Ir3ScB4 (space group P6_3/m) by r²SCAN -> mean Bader charge (Sc) 1.70 e, mean Bader charge (Ir) -0.63 e, mean Bader charge (B) 0.05 e